DFT results

formula	case	functional	shortest bond length from Ti to the ligand's carboxyl O [Å]	longest bond length from Ti to the ligand's carboxyl O [Å]	bond length from Ti to hydroxide [Å]	bond length from Ti to water [Å]
aqueous [Ti(C3H2O4)2(OH)(H2O)]⁻	octahedral, singlet, ligand bound by 4 carboxyl O; ligand, in any protonation state: malonate	B3LYP-D4/C-PCM with no outer waters	1.913	1.988	1.814	2.153